DFT results

formula  space group  system  theory  result
CrMoN2  P-6m2, hexagonal  with the lattice vectors of TiMoN2  DFT (PBEsol)  DOS within ~0.2 eV of E_F 0.704 states/eV per atom; average Fermi velocity 2.394 10⁵ m/s; degree of spin polarisation around E_F 49.25 %; maximum local spin moment 1.057 Bohr magnetons
Au  Fm-3m, cubic  ε_[001] = +1.6%, uniaxial  r2SCAN+D3(BJ)  DOS within ~0.2 eV of E_F 0.269 states/eV per atom; average Fermi velocity 14.35 10⁵ m/s; strain energy 0.524 meV atom⁻¹; uniaxial normal stress (compression negative) 0.654 GPa
famatinite-type Cu3AsSe4  -  +1% (001) biaxial strain  DFT-LDA  DOS within ~0.2 eV of E_F 0.317 states/eV per atom; strain energy 0.944 meV atom⁻¹; mean in-plane stress σ_∥ (positive = tensile) 0.759 GPa
CrB-type SrSi  -  +2.4% (100) biaxial strain  r2SCAN meta-GGA  DOS within ~0.2 eV of E_F 0.310 states/eV per atom